compound, space group, case, method, remark, result
disilicon dinitride oxide, Cmc2_1, "Au substituting for Si (Au_Si), optimal growth conditions for doping, Au at 0 eV and Si at -1.69 eV on a chemical-potential scale where the pure elements are 0", r2SCAN with HSE06 band edges, an unsure finite-size correction; not converged with the cell's size; not checked against measurements, formation energy with Fermi level at valence band top (charge -5) 31.19 eV
4H-silicon carbide, -, "K substituting for C (K_C), at the 2b Wyckoff position, CN = 4 (Si), d_avg = 1.88 Å, growth conditions most favourable for incorporation, Δμ(K) = -0.28 eV, Δμ(C) = -0.59 eV, zero = pure element", r2SCAN with HSE06 band edges, not converged with the cell's size; not checked against measurements, formation energy with Fermi level at valence band top (charge 0) 12.12 eV; formation energy with Fermi level at valence band top (charge -2) 17.52 eV; formation energy with Fermi level at valence band top (charge -3) 20.96 eV
YAG garnet, -, "Na substituting for Al (Na_Al), 16a site, 6-fold coordinated by O, average neighbour distance 1.92 Å, at the chemical potentials giving the lowest formation energy, μ_Na = -2.21 eV and μ_Al = -6.85 eV referenced to the elements", r2SCAN with HSE06 band edges, not checked against measurements, formation energy with Fermi level at valence band top (charge 0) 5.21 eV
cubic perovskite strontium titanate, -, "C at an interstitial site (C_i), best-case growth conditions for incorporation, μ_C = 0 eV with the elemental standard state as zero", r2SCAN with HSE06 band edges, the perfect host is probably unstable at 0 K; a lower state may be missing; not checked against measurements, formation energy with Fermi level at valence band top (charge +4) -6.06 eV; formation energy with Fermi level at valence band top (charge +2) 0.27 eV; formation energy with Fermi level at valence band top (charge +1) 3.35 eV; formation energy with Fermi level at valence band top (charge -1) 8.12 eV; formation energy with Fermi level at valence band top (charge -2) 11.30 eV; formation energy with Fermi level in mid gap 0.61 eV
ceria (CeO2), -, "As at an interstitial site (As_i), Δμi = 0 for all elements, relative to the elemental phases", HSE, a lower state may be missing; an unsure finite-size correction; not checked against measurements, formation energy with Fermi level at valence band top (charge +5) -7.15 eV
α-germanium selenide, -, "H at an interstitial site (H_i), best-case growth conditions for incorporation, μ_H = -0.71 eV with the elemental standard state as zero", r2SCAN+rVV10 with HSE06 band edges, not checked against measurements, formation energy with Fermi level at valence band top (charge +1) 0.67 eV; formation energy with Fermi level at valence band top (charge -1) 2.43 eV; formation energy with Fermi level in mid gap 1.35 eV
quartz-type germanium dioxide, -, "As substituting for Ge (As_Ge), optimal growth conditions for doping, As at -1.32 eV and Ge at -2.83 eV on a chemical-potential scale where the pure elements are 0", r2SCAN with HSE06 band edges, not checked against measurements, formation energy with Fermi level at valence band top (charge +1) -2.94 eV; formation energy with Fermi level at valence band top (charge 0) 1.55 eV; formation energy with Fermi level at valence band top (charge -1) 5.41 eV; formation energy with Fermi level in mid gap -0.20 eV
2H-WSe2, P63/mmc, "interstitial Na, in the growth that favours it most, with chemical potentials relative to the elements of -1.42 eV for Na", r2SCAN+rVV10 with HSE06 band edges, a lower state may be missing; not checked against measurements, formation energy with Fermi level at valence band top (charge +1) 0.64 eV; formation energy with Fermi level in mid gap 1.39 eV
GeSi3, P-4m2, "Cd on Ge's site, an ordered alloy, in the growth that favours it most, with chemical potentials relative to the elements of 0 eV for Cd and 0 eV for Ge", r2SCAN with HSE06 band edges, not checked against measurements, formation energy with Fermi level at valence band top (charge -1) 2.99 eV; formation energy with Fermi level at valence band top (charge -2) 3.79 eV; formation energy with Fermi level in mid gap 2.53 eV
rhombohedral bismuth telluride, R-3m, "As substituting for Te (As_Te), Wyckoff site 6c, coordinated by 3 Bi and 2 Te at an average distance of 3.36 Å, under the growth conditions most favorable for the defect, Δμ_As = 0 eV and Δμ_Te = -0.39 eV relative to the elements", r2SCAN+rVV10 with HSE06 band edges, not checked against measurements, formation energy with Fermi level at valence band top (charge +1) 0.95 eV; formation energy with Fermi level at valence band top (charge -1) 0.81 eV; formation energy with Fermi level in mid gap 0.39 eV
ordered In0.75Al0.25As, P-43m, "W substituting for In (W_In), ordered alloy, under the most favorable growth conditions for the defect, Δμ_W = 0 eV and Δμ_In = -0.54 eV relative to the elemental phases", r2SCAN+rVV10 with HSE06 band edges, the defect may not keep this charge in a larger cell; not checked against measurements, formation energy with Fermi level at valence band top (charge +3) 2.28 eV
rutile titanium dioxide, P4_2/mnm, "B substituting for O (B_O), optimal growth conditions for doping, B at -0.83 eV and O at -3.71 eV on a chemical-potential scale where the pure elements are 0", r2SCAN with HSE06 band edges + a polaron self-interaction correction, not checked against measurements, formation energy with Fermi level at valence band top (charge +4) -10.34 eV
zinc-blende InAs, F-43m, "interstitial K, in the growth that favours it most, with chemical potentials relative to the elements of -0.99 eV for K", r2SCAN+rVV10 with HSE06 band edges + a hydrogenic model with r2SCAN's band mass, a lower state may be missing; not checked against measurements, formation energy with Fermi level at valence band top (charge 0) 1.67 eV
hafnium oxide, Pca2_1, "As substituting for O (As_O), site 4a (3 Hf, 1 O neighbours, ⟨d⟩ = 2.21 Å), growth regime that favours it most, Δμ(As) = -0.22 eV, Δμ(O) = -4.64 eV", r2SCAN with HSE06 band edges, not checked against measurements, formation energy with Fermi level at valence band top (charge +3) -2.88 eV; formation energy with Fermi level at valence band top (charge +2) -0.31 eV; formation energy with Fermi level at valence band top (charge +1) 2.01 eV; formation energy with Fermi level at valence band top (charge 0) 5.19 eV; formation energy with Fermi level at valence band top (charge -1) 8.48 eV; formation energy with Fermi level in mid gap 5.05 eV
zinc-blende CdS, F-43m, "As on S's site, in the growth that favours it most, with chemical potentials relative to the elements of -0.1 eV for As and -1.38 eV for S", r2SCAN with HSE06 band edges, the defect may not keep this charge in a larger cell; an unsure finite-size correction; not checked against measurements, formation energy with Fermi level at valence band top (charge +4) 0.40 eV
tellurantimony (antimony telluride), -, "Si at an interstitial site (Si_i), best-case growth conditions for incorporation, μ_Si = -0.02 eV with the elemental standard state as zero", r2SCAN+rVV10 with HSE06 band edges, an unsure finite-size correction; a lower state may be missing; not checked against measurements, formation energy with Fermi level at valence band top (charge +4) 1.25 eV; formation energy with Fermi level at valence band top (charge +3) 1.43 eV; formation energy with Fermi level at valence band top (charge +2) 1.21 eV; formation energy with Fermi level in mid gap 1.64 eV
indium phosphide, -, "I substituting for P (I_P), optimal growth conditions for doping, I at -1.06 eV and P at -0.71 eV on a chemical-potential scale where the pure elements are 0", r2SCAN+rVV10 with HSE06 band edges + a hydrogenic model with r2SCAN's band mass, not converged with the cell's size; not checked against measurements, formation energy with Fermi level at valence band top (charge +1) 1.06 eV; formation energy with Fermi level at valence band top (charge 0) 2.47 eV
ordered Ga0.125Al0.875N, Cm, "H substituting for N (H_N), chemically ordered alloy, 4b position with a first shell of 3 Al and 1 Ga at a mean radius of 1.90 Å, growth most favourable to this defect, μ − μ_element = -0.71 eV for H and -1.3 eV for N", r2SCAN with HSE06 band edges, not checked against measurements, formation energy with Fermi level at valence band top (charge +2) -0.95 eV; formation energy with Fermi level at valence band top (charge +1) 2.05 eV; formation energy with Fermi level at valence band top (charge 0) 4.94 eV; formation energy with Fermi level at valence band top (charge -1) 9.41 eV; formation energy with Fermi level at valence band top (charge -2) 14.60 eV; formation energy with Fermi level in mid gap 4.28 eV
CuAu-ordered Ga0.5Al0.5As, P-4m2, "Li substituting for Al (Li_Al), ordered alloy, under the most favorable growth conditions for the defect, Δμ_Li = -1.15 eV and Δμ_Al = -1.23 eV relative to the elemental phases", r2SCAN with HSE06 band edges, not checked against measurements, formation energy with Fermi level at valence band top (charge 0) 2.44 eV; formation energy with Fermi level at valence band top (charge -1) 2.53 eV; formation energy with Fermi level at valence band top (charge -2) 2.95 eV; formation energy with Fermi level in mid gap 1.10 eV
sapphire (alumina), -, "Ag substituting for Al (Ag_Al), optimal growth conditions for doping, Ag at 0 eV and Al at -6.62 eV on a chemical-potential scale where the pure elements are 0", r2SCAN with HSE06 band edges, not checked against measurements, formation energy with Fermi level at valence band top (charge +2) 0.40 eV; formation energy with Fermi level at valence band top (charge +1) 1.57 eV; formation energy with Fermi level at valence band top (charge 0) 3.35 eV; formation energy with Fermi level at valence band top (charge -1) 6.64 eV; formation energy with Fermi level at valence band top (charge -2) 10.70 eV; formation energy with Fermi level in mid gap 2.59 eV
aluminum arsenide, -, "Mg at an interstitial site (Mg_i), best-case growth conditions for incorporation, μ_Mg = -0.49 eV with the elemental standard state as zero", r2SCAN with HSE06 band edges, a lower state may be missing; not checked against measurements, formation energy with Fermi level at valence band top (charge +2) -0.44 eV; formation energy with Fermi level at valence band top (charge +1) 1.62 eV; formation energy with Fermi level in mid gap 1.65 eV
β-silicon nitride, P6_3/m, "Ce substituting for Si (Ce_Si), optimal growth conditions for doping, Ce at -3.08 eV and Si at -1.6 eV on a chemical-potential scale where the pure elements are 0", r2SCAN with HSE06 band edges, not converged with the cell's size; the defect may not keep this charge in a larger cell; not checked against measurements, formation energy with Fermi level at valence band top (charge -3) 19.31 eV
boron carbide, Cm, "Cr at an interstitial site (Cr_i), Δμi = 0 for all elements, relative to the elemental phases", HSE, a lower state may be missing; a hybrid suits this metal reservoir poorly; not checked against measurements, formation energy with Fermi level at valence band top (charge -1) 7.94 eV; formation energy with Fermi level at valence band top (charge -2) 11.22 eV
α-aluminum fluoride, -, "Ru substituting for Al (Ru_Al), Δμ_Ru = 0 eV, Δμ_Al = 0 eV, relative to the elemental phases", r2SCAN with HSE06 band edges, not checked against measurements, formation energy with Fermi level at valence band top (charge +1) 4.71 eV; formation energy with Fermi level at valence band top (charge 0) 8.68 eV; formation energy with Fermi level at valence band top (charge -1) 15.54 eV; formation energy with Fermi level in mid gap 8.68 eV